According to optB88-vdW on rev-vdW-DF2 geometries, an ordered monolayer of the silanetriol C10H7F17O3Si (O-H* + R-Si(OH)3 → O-Si(OH)2R* + H2O, R = 1H,1H,2H,2H-perfluorodecyl) on hydroxylated wurtzite ZnO(0001), with 5.6 bridging OH per nm² (3.7 molecules per nm², 2 per cell) (remark: this kind of calculation missed its lab check; the polar slab has an unscreened field; such changes were mostly too negative; the silanes aren't cross-linked; protons moved, so the layer isn't quite the equation's product; includes a rearrangement of the surface) has a change in work function on coating (the step in the vacuum level, with no band bending) of 4.16 eV.

According to PBEsol ΔSCF on r²SCAN+rVV10 geometries, an O atom (in O3Ru; bonded to Ru, and to 2 Al of the surface; one of 2 alike) of reacted RuO4 (split into O3Ru (on Al) and O (on Al)) on uncovered (111) face of aluminum (adsorption density 0.91 nm⁻²) (remark: its lab check passed, but had no case like this; other products may be lower) has a core-level O 1s binding energy (from the Fermi level, calibrated to one measured line) of 530.93 eV.

According to r2SCAN, an In atom (with a share of the trapped electrons; neighbours O at 2.05, 2.23, 2.31 and 2.41 Å; nearest metal In at 2.70 Å; 3.71 Å from the defect) at interstitial H (charge -1; as a hydroxyl; nearest metals Ga at 2.3 Å, Ga at 2.6 Å, In at 2.6 Å, In at 2.9 Å and Ga at 3.1 Å) in a-InGaO (In:Ga = 1:1) (remark: a learned potential made the glass; metals trap two of the electrons, and in HSE06 such forms are almost never as stable as charge +1; includes a lasting rearrangement of the glass) has a gain of s electrons in the atom's sphere (relative to the same atom without the defect) of 0.13.

According to r2SCAN, a Ga atom (bonded to 5 O at 1.83 to 2.04 Å) in amorphous In-Ga oxide (In:Ga = 1:2) (defect-free, quenched sample 3) (remark: such values missed their lab check; a learned potential made the glass) has a quadrupole coupling C_Q of ⁷¹Ga of -19.4 MHz and a field-gradient asymmetry η of 0.44.